- fluorinated bixbyite In$_2$O$_3$(111), F areal density 3.4 × 10¹⁴ cm⁻², ligand transfer F* + AlH(CH3)2 → H* + AlF(CH3)2, which hands H to a top In atom (originally bonded to 3 O and 3 F), surface unit cell of 1.78 nm²: RPBE//r²SCAN+rVV10 (remark: r2SCAN+rVV10 missed its lab check on barriers; a higher saddle may lie on the way; a lower path may exist; the barrier may be largely the molecule's release from another site) transition-state energy (relative to the separated reactants) -0.38 eV, reverse barrier (from the adsorbed products) 0.42 eV
- OH-covered SiO$_2$ (101) surface (α-cristobalite model) with 4.9 (Si-O)3Si-OH groups per nm², etch step (*O)3Si(OH) + HF(g) + NH3(g) → (*O)3SiF + H2O(g) + NH3(g) (HF replacing OH, with NH3 as the proton's relay), surface unit cell of 1.63 nm²: RPBE//r²SCAN+rVV10 (remark: r2SCAN+rVV10 missed its lab check on barriers; a higher saddle may lie on the way; the saddle covers only a later part of the step) transition-state energy (relative to the separated reactants) 0.17 eV
- HfSiO$_4$ in non-crystalline form, reaction Hf-O + CH3OH → Hf-OCH3 + H-O of one molecule with one Hf-O bond, one site selected for low TS energy, d(Hf–O) = 1.98 Å, ∠Hf–O–Si = 142°, attacked Hf with 6 O neighbors, leaving O with 1 Si and 1 Hf: PBE0-D3(BJ) on r²SCAN+rVV10 geometries (remark: barely checked against measurements; a learned potential made the glass; other bonds change too; probably about 0.2 eV too low, to judge by coupled cluster on molecules; the search is unsure in glasses with a metal; the attacked bond doesn't fully break; a higher saddle may lie on the way) transition-state energy (relative to the free gas and the empty glass) -0.43 eV, activation barrier (from the molecule's lowest state beside the bond) 0.39 eV
- La$_2$Si$_2$O$_7$ in non-crystalline form, reaction La-O + CH3OH → La-OCH3 + H-O of one molecule with one La-O bond, at one typical 2.64 Å bond of the attacked LaO8 unit, leaving-group O attached to 1 Si and 3 La, its other bonds at 94°, 98° and 113° to this one: PBE0-D3(BJ) on r²SCAN+rVV10 geometries (remark: barely checked against measurements; a learned potential made the glass; other bonds change too; probably about 0.2 eV too low, to judge by coupled cluster on molecules; the search is unsure in glasses with a metal) transition-state energy (relative to the free gas and the empty glass) 1.89 eV, activation barrier (from the molecule's lowest state beside the bond) 1.21 eV